{"formula": "Mo6CuPt", "sg": "Pm-3", "xc": "DFT (PBEsol)", "bulk modulus K [GPa]": 276}